First-principles data

compound & symmetry & system & functional & result & experiment \\
\hline
CuInGeO4 & Cc & - & r²SCAN & calculated largest eigenvalue gap in the neighborhood of the Fermi level 0.346 eV; calculated gap between the highest occupied and lowest unoccupied levels 0.346 eV & - \\
Ca2HgBr6 & C2/m & neutral missing bromine atom (VBr) (next to 1 Ca and 2 Hg), 27-atom cell & HSE06+D3(BJ) & calculated largest eigenvalue gap in the neighborhood of the Fermi level 2.343 eV; calculated gap between the highest occupied and lowest unoccupied levels 0.000 eV & - \\
RbBrCl2 & R-3m & neutral Cl vacancy, 48-atom cell & HSE06 & calculated largest eigenvalue gap in the neighborhood of the Fermi level 2.338 eV; calculated gap between the highest occupied and lowest unoccupied levels 2.338 eV; net spin magnetic moment per cell 1 μ_B; highest spin magnetic moment among all atomic sites 0.437 μ_B & - \\
SiO2 & P2_12_12_1 & substitutional beryllium impurity at the silicon site (BeSi) (site 2 of 2), 12.5% Be & DD-r²SCANH & calculated largest eigenvalue gap in the neighborhood of the Fermi level 4.444 eV; calculated gap between the highest occupied and lowest unoccupied levels 3.790 eV; net spin magnetic moment per cell 2 μ_B; highest spin magnetic moment among all atomic sites 0.676 μ_B & undoped SiO2 (amorphous, fused silica): band gap 9.0 eV (298 K) \\